Computed values

## orthorhombic Co5O6(OH)4 (No. 62)
r²SCAN+U results
atomic volume: 7.5 A^3/atom

## Ga2AlSe2S2 (P-3m1)
r²SCAN+rVV10 results
atomic volume: 22.1 A^3/atom

## monoclinic Pb8RhTi15O39F (No. 8)
r²SCANh results
atomic volume: 13.1 A^3/atom

## orthorhombic Sr5Ge2Te2 (No. 64)
r2SCAN results
atomic volume: 33.2 A^3/atom